intermediate in the aqueous oxidation of the Si-P bond of Si(OH)3-PH2 (a cluster model of phosphorus-doped silicon) by H2O2, 3 further explicit waters, etchant at 1 mol/L, multistep oxidation; at this point: adduct
functional: ωB97M-V/SMD//B3LYP-D4
WBI of the Si–P bond to the leaving group: 0.80
partial charge on the central Si from IAO population analysis: 1.63 e
IAO charge q(P) of the leaving atom: -0.24 e